First-principles data

amorphous indium-zinc oxide (5:1 In:Zn), In atom (neighbours O at 2.05, 2.06, 2.15, 2.15 and 2.24 Å; nearest metal In at 3.20 Å; 2.44 Å from the defect) at an O vacancy (charge +2; the missing O was bonded to 2 In and 2 Zn; nearest metals Zn at 2.3 Å, In at 2.4 Å, In at 2.4 Å, Zn at 2.7 Å and In at 3.8 Å) by LAK ΔSCF on r²SCAN geometries (remark: not checked against measurements; a learned potential made the glass; without the cell's charged background, about 0.2 eV higher per unit of positive charge) -> In 3d binding energy relative to the average for indium in the defect-free film 0.40 eV